{"compound": "Ba2SrInC", "space_group": "P4/mmm", "method": "MACE-MPA-0 (machine-learned potential)", "remark": "doubtful: the cell is unstable against strain in DFT", "elastic constant C44 [GPa]": 17.09, "ν (Hill average)": 0.249, "isotropic aggregate V_P [km s⁻¹]": 3.076, "transverse sound velocity v_t of the polycrystalline aggregate [km s⁻¹]": 1.777, "Θ_D (elastic) [K]": 179.5}
{"compound": "IrRhZnAl", "space_group": "F-43m", "system": "-0.8% biaxial strain in the (110) plane", "method": "OFR2", "density of states N(E) averaged over approximately E_F ± 0.2 eV [states/eV per atom]": 0.248, "⟨v_F⟩ [10⁵ m/s]": 9.157, "strain energy [meV atom⁻¹]": 2.561, "average in-plane normal stress (+ tensile, − compressive) [GPa]": -3.579}